Calculated properties

formula; symmetry; functional; remark; highest phonon wavenumber at q = 0 (without LO–TO splitting) [1/cm]
CaAl2S4; I422; PET-OMat-S (machine-learned potential); without LO-TO splitting; 501